Computed values

[DD-r2SCAN] alpha-quartz SiO2, fluorine replacing oxygen neighboring a silicon monovacancy, minimum-energy configuration at every charge state (remark: not checked against measurements): acceptor ionization energy (0/-) = 5.59 eV
[PBEsol on r2SCAN geometries] additional gold atom in the amorphous As2Se3 matrix, averaged over cells with only the lowest-energy site of each counted (remark: not checked against measurements; a learned potential made the glass; the guest binds to a flaw of the glass in some cells; a charge between them is left out, as it didn't stay on the guest; inside a band): (3+/+) CTL above the VBM = -0.20 eV
[r2SCAN with HSE06 band edges] corundum-type Ga2O3, copper at an interstitial site (remark: a lower state may be missing; less sure for a partly filled d or f shell; an unsure finite-size correction; the host's gap may be too narrow): (3+/2+) CTL above the VBM = 1.48 eV, (3+/2+) CTL below the CBM = 3.16 eV
[hybrid DFT (HSE06)] HfO2 in Pca21, interstitial As (remark: a lower state may be missing; not converged with the cell's size; an unsure finite-size correction; the host's gap may be too narrow; this method missed its lab check): (5+/3+) CTL above the VBM = 1.94 eV, (5+/3+) CTL below the CBM = 4.13 eV
[G₀W₀@r2SCAN + r2SCAN relaxation energies] HfSiO4 in I41/amd, interstitial Al (remark: a lower state may be missing; an unsure finite-size correction; the host's gap may be too narrow; the carriers probably lie mostly on the host's atoms; not converged with the cell's size; not checked against measurements): (3+/+) CTL above the VBM = 5.22 eV
[DD-RSH-CAM] fluorite CaF2, oxygen replacing fluorine (remark: the carriers may be the host's own; a charge may not be stable; the host's gap may be too wide; this method missed its lab check): (3+/2+) CTL above the VBM = 2.28 eV, (3+/2+) CTL below the CBM = 11.06 eV, (2+/+) CTL above the VBM = 3.28 eV, (2+/+) CTL below the CBM = 10.06 eV
[DFT (r2SCAN)] N on O's site in amorphous Ga-Zn oxide (Ga:Zn = 2:1), at an O site originally bonded to Ga at 1.85 Å, Ga at 2.03 Å, Zn at 2.12 Å, Zn at 2.15 Å (remark: a learned potential made the glass; not checked against measurements, and a related check on crystals missed; one site in one model; includes a lasting rearrangement of the glass): (+/-) CTL above the VBM = 0.65 eV
[PBEsol on r2SCAN geometries] additional iridium atom in the amorphous Si3N4 matrix, averaged over cells with only the lowest-energy site of each counted (remark: not checked against measurements; a learned potential made the glass; the guest binds to a flaw of the glass in some cells; this method may prefer other sites): (2+/+) CTL above the VBM = 0.10 eV, (+/-) CTL above the VBM = 1.05 eV
[hybrid DFT (HSE06)] GeSi3 in P-4m2, Sr on Si's site, an ordered alloy, on the 2g site with 2 Si + 2 Ge neighbours at a mean 2.38 Å (remark: a charge may not be stable; this method missed its lab check): acceptor ionization energy (0/-) = 0.63 eV, (0/-) CTL below the CBM = 0.29 eV, (-/2-) CTL above the VBM = 0.86 eV, (-/2-) CTL below the CBM = 0.07 eV
[hybrid DFT (HSE06)] orthorhombic GeSe, carbon at an interstitial site (remark: a lower state may be missing; not converged with the cell's size; a charge may not be stable; this method missed its lab check): (+/0) CTL above the VBM = 0.33 eV, donor ionization energy (+/0) = 1.03 eV
[r2SCAN+rVV10+SOC] a vacancy of S in free-standing monolayer WS2 (2H) under 2% biaxial compression (remark: such values missed their lab check): acceptor ionization energy (0/-) = 1.64 eV, (0/-) CTL below the CBM = 0.12 eV, (0/-1) charge transition level relative to the vacuum level = -4.01 eV
[DD-RSH-CAM] ordered Ga0.125Al0.875N in Cm, #8, silicon at an interstitial site, chemically ordered alloy (remark: a lower state may be missing; this method missed its lab check): (-/2-) CTL above the VBM = 5.05 eV, (-/2-) CTL below the CBM = 0.93 eV
[hybrid DFT (HSE06)] a vacancy of S beside a vacancy of S in the same plane in free-standing monolayer MoSSe (Janus 2H) (remark: such values missed their lab check): (-/2-) CTL above the VBM = 2.46 eV, (-/2-) CTL below the CBM = -0.35 eV, (-1/-2) charge transition level relative to the vacuum level = -3.61 eV
[r2SCAN+rVV10+SOC] Cl_Se point defect in suspended monolayer 1T-PtSe2 (remark: such values missed their lab check): (+/0) CTL above the VBM = 0.54 eV, donor ionization energy (+/0) = 0.86 eV, (+1/0) charge transition level relative to the vacuum level = -5.21 eV, acceptor ionization energy (0/-) = 1.47 eV, (0/-) CTL below the CBM = -0.07 eV, (0/-1) charge transition level relative to the vacuum level = -4.28 eV
[G₀W₀@r2SCAN + r2SCAN relaxation energies] Al2MgO4 spinel in Fd-3m, #227, boron at an interstitial site (remark: a lower state may be missing; an unsure finite-size correction; the host's gap may be too narrow; not converged with the cell's size; not checked against measurements): (3+/+) CTL above the VBM = 5.12 eV
[DD-RSH-CAM] 3C-SiC in F-43m, interstitial Ti (remark: a lower state may be missing; less sure for a partly filled d or f shell; this method missed its lab check): (+/0) CTL above the VBM = 2.22 eV, donor ionization energy (+/0) = 0.22 eV
[r2SCAN with HSE06 band edges] periclase (MgO), iron replacing magnesium (remark: less sure for a partly filled d or f shell; the host's gap may be too narrow; this method missed its lab check): (2+/+) CTL above the VBM = 0.67 eV, (2+/+) CTL below the CBM = 5.87 eV, (+/0) CTL above the VBM = 3.25 eV, donor ionization energy (+/0) = 3.29 eV, acceptor ionization energy (0/-) = 5.99 eV, (0/-) CTL below the CBM = 0.55 eV; vs observed: MgO (Fm-3m): defect level below the conduction band 3.31 eV (for Fe, donor, Fe2+/Fe3+ on Mg site, thermal ionisation, bulk), defect level below the conduction band 3.31 eV (for Fe, donor, Fe2+ to Fe3+ on Mg site, thermal ionisation, bulk)
[hybrid DFT (HSE06)] Al3YN4 in Cm, #8, chromium replacing yttrium, chemically ordered alloy (remark: less sure for a partly filled d or f shell; the host's gap may be too narrow; this method missed its lab check): (2+/+) CTL above the VBM = 0.58 eV, (2+/+) CTL below the CBM = 3.16 eV, (+/0) CTL above the VBM = 2.20 eV, donor ionization energy (+/0) = 1.54 eV, acceptor ionization energy (0/-) = 3.19 eV, (0/-) CTL below the CBM = 0.55 eV
[hybrid DFT (HSE06)] CuAu-I ordered In0.5Ga0.5As, indium monovacancy, overall spin moment 2 μB when the defect charge is -1, 1 μB when it is -2: (-/2-) CTL above the VBM = 0.49 eV, (-/2-) CTL below the CBM = 0.14 eV
[r2SCAN+rVV10+SOC] isolated platinum adatom on an unsupported 2H-MoS2 monolayer (remark: such values missed their lab check): (+/0) CTL above the VBM = -0.16 eV, donor ionization energy (+/0) = 1.89 eV, (+1/0) charge transition level relative to the vacuum level = -6.28 eV, acceptor ionization energy (0/-) = 2.08 eV, (0/-) CTL below the CBM = -0.35 eV, (0/-1) charge transition level relative to the vacuum level = -4.05 eV
[DFT (r2SCAN)] c-Si, substitutional gold, overall spin moment 1 μB when the defect charge is 0, 0 μB when it is -1 (remark: the spin is unsure; this method missed its lab check): acceptor ionization energy (0/-) = 0.46 eV, (0/-) CTL below the CBM = 0.31 eV; vs observed: Si (Fd-3m): defect level above the valence band 0.58 eV (for Au, 300 K, acceptor), defect level below the conduction band 0.54 eV (for Au, acceptor, Au0/Au-)
[r2SCAN with HSE06 band edges + a polaron self-interaction correction] rhombohedral NbLiO3 in R3c, #161, yttrium replacing niobium (remark: less sure for a partly filled d or f shell; the host's gap is unsure; the carriers probably lie mostly on the host's atoms): (2+/-) CTL above the VBM = 1.31 eV, (2+/-) CTL below the CBM = 3.72 eV, (-/2-) CTL above the VBM = 1.31 eV, (-/2-) CTL below the CBM = 3.72 eV
[r2SCAN+rVV10 with HSE06 band edges] alpha-As2Se3, boron at an interstitial site (remark: a charge may not be stable; a lower state may be missing): (3+/+) CTL above the VBM = 0.19 eV, (3+/+) CTL below the CBM = 1.81 eV
[r2SCAN with HSE06 band edges] α-Si3N4, oxygen replacing nitrogen, Wyckoff position 6c, coordinated by 3 Si at an average distance of 1.73 Å (remark: the host's gap may be too narrow; this method missed its lab check): (+/-) CTL above the VBM = 4.22 eV, (+/-) CTL below the CBM = 1.91 eV